First-principles data

Crystal  System  Theory  Remark  Kinetic energy of the atoms remaining in or on the target in the last MD frame (384 fs) [eV]  end-of-run PE gain (after 384 fs) [eV]  Total energy absorbed by the damping that represents the bulk at the final time of 384 fs [eV]
Cl-covered Si₀.₅Ge₀.₅(100)(2×1) (two Cl per dimer, one on each atom)  one impact of a neutral 35 eV Ar atom, θ = 0°, impact point 0.1 Å from the centre of the largest gap among the topmost atoms, trajectory 1.85 Å from Ge 1.2 Å beneath the top and 0.23 Å from Ge 2.5 Å beneath the top, T = 0 K  r2SCAN molecular dynamics  the slab is thin for this impact; one trajectory, not a mean  3.37  10.52  18.34